Co2IrAl4 (R-3m), on the lattice of Co2NiAl4 / MACE-MPA-0 (machine-learned potential) / G_Hill: 109.3 GPa / E_Hill: 280.6 GPa / c11: 377.5 GPa / c12: 145.4 GPa / c13: 134.9 GPa / c33: 361.2 GPa